Computed values

formula  system  functional  remark  net charge on the attacked Si by Bader partitioning [e]  Bader charge of the leaving oxygen [e]  net atomic charge of the molecule's O from Bader analysis [e]  Bader charge on the transferred H atom [e]
amorphous phase of Zn₂SiO₄  reaction Si-O + H2O → Si-OH + H-O of one molecule with one Si-O bond, at one 1.66 Å bond picked as typical, with the attacked Si bonded to 4 O, and the leaving O to 2 Si and 1 Zn at angles of 120° and 121° to the bond, at the transition state  r2SCAN+rVV10  a learned potential made the glass; other bonds change too; the highest of 2 saddles  3.22  -1.51  -1.47  0.65